Calculated properties

compound & symmetry & case & functional & strain normal to the (0001) plane [%] \\
\hline
intermetallic La$_2$ScIn$_9$ & P-3m1 & +1% biaxial strain in the (0001) plane & DFT (PBEsol) & -0.701 \\
Cu2ZrP2 & P-3m1 & +0.8% biaxial strain in the (0001) plane & DFT (PBEsol) & -0.607 \\
PbSi$_2$CGe$_2$ & P3m1 & -0.8% biaxial strain in the (0001) plane & rVV10 & 0.177 \\
LuRuB & P-62m & -2% biaxial strain in the (0001) plane & DFT (PBEsol) & 2.230 \\
In$_2$GaAs$_3$ (indium gallium arsenide) & P6$_3$mc & +0.5% biaxial strain in the (0001) plane & DFT (PBE) & -0.221 \\
In$_4$P$_2$NSb & R3m & +0.5% biaxial strain in the (0001) plane & r2SCAN meta-GGA & -0.317 \\
MgCdTe2 & R3m & -2% biaxial strain in the (0001) plane & DFT (PBEsol) & 1.773 \\
α-silicon nitride & P31c & -1.2% biaxial strain in the (0001) plane & DFT (PBEsol) & 0.724 \\